When an In atom (bonded to 6 O; to 5 O without the defect; 2.91 Å from the defect) at interstitial H (charge -1; as a hydroxyl; nearest metals Zn at 2.1 Å, Ga at 2.4 Å, In at 2.5 Å, Zn at 2.6 Å and Zn at 2.7 Å) in InGaZnO4 in the amorphous phase is calculated with HSE06 on r2SCAN geometries (remark: such values missed their lab check, which had only other elements; a learned potential made the glass; metals trap two of the electrons, and in HSE06 such forms are almost never as stable as charge +1; includes a lasting rearrangement of the glass), the ¹¹⁵In quadrupolar coupling constant C_Q is 203 MHz.